AgCd3PS6 [Cc] by r2SCAN+D4 → calculated largest Eg near the Fermi energy 1.877 eV, calculated electronic gap between occupied and empty levels 1.877 eV
Al2InP2As [P6_3mc, no. 186] by DFT-PBEsol → bulk modulus B0 74 GPa
ScYCSe(11-20) slab [R3m, no. 160], 3.6 Å thick film by hybrid DFT (HSE06) → valence band maximum below the vacuum level 4.2 eV
Cu2RbI3 [Pnma, no. 62], Cs replacing Rb (Cs_Rb), 1 of 8 replaced by DFT (r2SCAN) → cell length a 14.20 Å, cell length b 5.241 Å, cell parameter along the c axis 11.24 Å, average bond length at the dopant site (10 nearest neighbors) 3.994 Å, relative variation of the volume per atom 0.821 %
ordered Mg0.5Cd0.5Se [P-4m2, no. 115] by hybrid DFT (HSE06) → average volume per atom 28 Å³/atom
Hg2Cd3MgS6 [Cm, no. 8], Au replacing Hg (Au_Hg) (site 1 of 2), 1 of 6 replaced by hybrid DFT (HSE06) (remark: doubtful: it includes the strain energy of another functional's geometry) → energy of substitution 1.7 eV
TiPt7 [I4/mmm] by DFT (LDA) (remark: doubtful: it includes the strain energy of another functional's geometry) → formation energy from the elements -0.5 eV atom⁻¹
AlNiCeSi3 [Cmcm, no. 63] by DFT (r2SCAN) → mixing enthalpy with respect to Cmcm CeNiAl4 and Cmcm CeNiSi4 -12.69 meV per atom